Within SG4, MgLuScIn (space group F4̄3m, cubic) is found to have a min. optical phonon freq. at Γ (imag. as negative) of 123.5 cm-1.

AlGaN2 (space group R3m) was studied in DFT-LDA, where its calculated E_gap equals 2.76 eV.

Al₂SSeTe (space group Cm, monoclinic) was studied in PET-OMat-S+D3(BJ) (machine-learned potential), where its B0 equals 30 GPa.

Within HSE06+D3(BJ), Sn₃TeSe₈ (space group R3̄m, rhombohedral) (remark: without LO-TO splitting) is found to have a highest phonon wavenumber at q = 0 (without LO–TO splitting) of 260 cm-1.